[DFT-PBEsol] AuCu3-type LaSn3, +1.5% strain applied along the [001] axis: ρ = 7.720 g/cc, average nearest-neighbour interatomic distance = 3.329 Å, shortest bond length from Sn to its first coordination sphere = 3.329 Å, distance from Sn to its farthest first-shell neighbor = 3.363 Å, average Poisson strain = -0.489 %
[PET-OMat-S (machine-learned potential)] MnCo7 (P4/mmm) (remark: without LO-TO splitting): ω_max(Γ) = 265 cm^-1